First-principles data

LDA run on Zn10Ni2Sc (P-1), Ag_Ni, 1 in 4 (remark: doubtful: it includes the strain energy of another functional's geometry) finished: substitution energy E_sub = 0.91 eV
HSE06 run on InVTi (I4mm) finished: net magnetization = 0.61 μB per atom